DFT results

beta-Si$_3$N$_4$, vacancy–oxygen complex (Va$_\text{Si}$–O$_\text{i}$), charge +3, spin 1/2, about C1 symmetry, nucleus: N with 2 N at 1.35 to 1.36 Å and 1 O at 1.37 Å, part of the defect and with the most spin; HSE06; principal component of A(¹⁴N) with the smallest absolute value 31.9 MHz; ¹⁴N A-tensor eigenvalue of intermediate magnitude 33.1 MHz; A(¹⁴N) principal value (largest in magnitude) 126 MHz; core polarisation term of the ¹⁴N isotropic HFCC -30.7 MHz